Computed values

When hexagonal VNbLi₂S₄ [P6̄m2, No. 187] is calculated with HSE06, the theoretical band gap is 0.58 eV.
We ran SevenNet-0 (machine-learned potential) on Ba2Zn7Cd [P-4m2] (+2% uniaxial strain along [110]) and found that its volume is 23.6 Å³/atom.
We ran r²SCAN+D3(BJ) on CdAs2 [I4122] (+2% biaxial strain in the (110) plane, other dimensions held) and found that its median energy of the optical transitions is 3.222 eV.
When trigonal AgRbSiCl₆ [P312, No. 149] (P = 4 GPa) is calculated with WC, the median energy of the optical transitions is 9.138 eV.
When Pb5ZnS3Te3 [P3m1] is calculated with WC, the volume is 27.5 Å³/atom.
We ran r2SCAN on BaHgAsF [P4/nmm] (at 3 GPa) and found that its lattice constant a is 4.436 Å, its density is 8.089 g/cm³, its mean distance to the nearest neighbour is 2.711 Å, its shortest distance from Ba to its first shell of neighbours is 2.627 Å, its longest distance from Ba to its first shell of neighbours is 2.627 Å and its change in volume is -5.327 %.
We ran r2SCAN on orthorhombic SiSe [Cmc2₁, No. 36] (remark: doubtful: it includes the strain energy of another functional's geometry) and found that its formation energy is -0.33 eV/atom.
We ran rVV10 on C2H8NO2P [P21/c] and found that its theoretical smallest direct gap is 5.206 eV.
When monoclinic InTi₂Te₄ [P2/m, No. 10] (fixed Zr₂InTe₄ cell) is calculated with HSE06, the elastic Debye temperature is 165.3 K.
We ran HSE06 on orthorhombic AlYGeO₅ [Pbam, No. 55] and found that its theoretical band gap is 5.91 eV.
When zinc-blende Si₀.₅Ge₀.₅ (uniaxially strained by +2% along [001]) is calculated with HSE06, the mean electron effective mass is 0.26 m_e.
We ran PET-MAD-S 1.6 (machine-learned potential) on tetragonal LuBaTe₂Br [P4/mmm, No. 123] (remark: without LO-TO splitting) and found that its highest zone-center phonon frequency is 218 cm-1.